With r2SCAN ΔSCF, we obtain for sulfur at the oxygen position in monoclinic Ga2O3 (charge +4, on the O site with 3 Ga at 1.84 to 1.94 Å, atom: Ga with 4 O at 1.86 to 2.06 Å and 1 S at 2.39 Å, 2.3 Å from the defect) (remark: such values missed their lab check, which had only other elements; metastable, as the same atoms form a lower defect) a core-level Ga 2p binding-energy shift (relative to the same site in the perfect crystal) of 2.06 eV, a core-level Ga 2p binding-energy shift (relative to the mean over Ga's sites in the perfect crystal) of 2.01 eV, an initial-state part of the Ga 2p shift (relative to the same site in the perfect crystal) of 2.31 eV and a final-state (screening) part of the Ga 2p shift (relative to the same site in the perfect crystal) of -0.25 eV. Calculations on the nearest metal to an H on metal at interstitial H (charge -1) in a-InGaO (In:Ga = 1:5) with HSE06 ΔSCF on r2SCAN geometries (remark: not checked against measurements; a learned potential made the glass; without the cell's charged background, about 0.2 eV higher per unit of positive charge; some sites include a lasting rearrangement of the glass; most sites probably have a lower form) yield a core-level Ga 2p binding-energy shift (relative to its element's mean in the defect-free film, mean over 29 sites where that is Ga) of -0.33 eV, a core-level Ga 2p binding-energy shift (relative to its element's mean in the defect-free film, lowest of 29 sites where that is Ga) of -0.68 eV, a core-level Ga 2p binding-energy shift (relative to its element's mean in the defect-free film, highest of 29 sites where that is Ga) of 0.26 eV, a core-level Ga 2p binding-energy shift (relative to its element's mean in the defect-free film, mean over the 14 sites where it's bonded to 3 O and 1 H) of -0.28 eV, a core-level Ga 2p binding-energy shift (relative to its element's mean in the defect-free film, mean over the 11 sites where it's bonded to 4 O and 1 H) of -0.38 eV and a core-level Ga 2p binding-energy shift (relative to its element's mean in the defect-free film, mean over the 4 sites where it's bonded to 5 O and 1 H) of -0.37 eV. Calculations on a Ga atom (bonded to 3 N at 1.97 to 2.08 Å and 1 Ga at 2.66 Å; 1.8 Å from the defect's centre; 6.1 Å into the GaN from the interface at the Ga face (0001) of GaN) at an N vacancy (charge -1; 6.2 Å into the GaN from the interface at the N face (000-1) of GaN) in a stack of pseudomorphic Al0.25Ga0.75N layer on a GaN(0001) substrate with HSE06 ΔSCF (remark: atoms' shifts narrowly missed their lab check; one small model of the interface; the alloy is an ordered stand-in) yield a core-level Ga 2p binding-energy shift (relative to the same atom without the defect) of -0.86 eV. Calculations on a Ga atom (with a share of the trapped electrons; neighbours O at 1.87, 1.88 and 1.91 Å; nearest metal Ga at 2.43 Å; 2.99 Å from the defect) at interstitial H (charge -1; as a hydroxyl; nearest metals Ga at 2.4 Å, Ga at 2.5 Å, Ga at 2.8 Å, Ga at 3.0 Å and Ga at 3.2 Å) in a-GaZnO (Ga:Zn = 5:1) with HSE06 ΔSCF on r2SCAN geometries (remark: not checked against measurements; a learned potential made the glass; metals trap two of the electrons; includes a lasting rearrangement of the glass; without the cell's charged background, about 0.2 eV higher per unit of positive charge) yield a core-level Ga 2p binding-energy shift (relative to its element's mean in the defect-free film) of -1.18 eV. Calculations on a Ga atom (with a share of the trapped electrons; neighbours O at 1.89, 1.89 and 1.94 Å; nearest metal In at 2.81 Å; 1.58 Å from the defect) at an O vacancy with one H 2.5 Å away (charge -1; as H on metal; the missing O was bonded to 3 In and 1 Ga; the metals nearest to the vacant site are Ga at 1.6 Å, In at 2.1 Å, In at 2.2 Å, In at 2.4 Å and In at 3.6 Å) in In-Ga-Zn oxide (amorphous, 10:1:1 metal atomic ratio) with LAK ΔSCF on r2SCAN geometries (remark: not checked against measurements; a learned potential made the glass; the structure isn't a minimum in HSE06; metals trap two of the electrons, and in HSE06 such forms are almost never as stable as charge +1; without the cell's charged background, about 0.2 eV higher per unit of positive charge) yield a core-level Ga 2p binding-energy shift (relative to its element's mean in the defect-free film) of -0.43 eV. With PBEsol ΔSCF on r2SCAN geometries, we obtain for the gallium–vacancy pair in Ge-I (at the measured lattice, charge -1, atom: Ga with 3 Ge at 2.42 Å, part of the defect) (remark: such values missed their lab check, which had only other elements; the ground state's spin is unsure; one k-point can split like atoms by about 0.3 eV; less sure, as charge may have moved towards the hole) a core-level Ga 2p binding-energy shift (relative to Ga on Ge's site at charge -1) of 0.36 eV. With HSE06 ΔSCF on r2SCAN geometries, we obtain for a Ga atom (with a share of the trapped electrons; neighbours O at 1.90, 1.96 and 1.97 Å; nearest metal Zn at 2.38 Å; 2.71 Å from the defect) at an O vacancy holding one H (charge -1; as H on metal; the missing O was bonded to 1 Ga and 2 Zn; nearest metals Zn at 1.3 Å, Zn at 2.0 Å, Ga at 2.7 Å, Ga at 3.2 Å and Ga at 3.4 Å) in a-GaZnO (Ga:Zn = 1:2) (remark: not checked against measurements; a learned potential made the glass; metals trap two of the electrons, and in HSE06 such forms are almost never as stable as charge +1; without the cell's charged background, about 0.2 eV higher per unit of positive charge) a core-level Ga 2p binding-energy shift (relative to its element's mean in the defect-free film) of -0.60 eV. With r2SCAN ΔSCF, we obtain for a Ga atom (neighbours O at 1.80, 1.81, 1.91 and 2.08 Å; nearest metal Ga at 3.08 Å; 2.22 Å from the defect) at an O vacancy (charge +2; the missing O was bonded to 1 In, 1 Ga and 1 Zn; nearest metals Ga at 2.2 Å, In at 2.5 Å, Zn at 2.6 Å, In at 3.1 Å and Ga at 3.5 Å) in In-Ga-Zn oxide (amorphous, 3:2:1 metal atomic ratio) (remark: not checked against measurements; a learned potential made the glass; without the cell's charged background, about 0.2 eV higher per unit of positive charge) a core-level Ga 2p binding-energy shift (relative to its element's mean in the defect-free film) of 0.85 eV.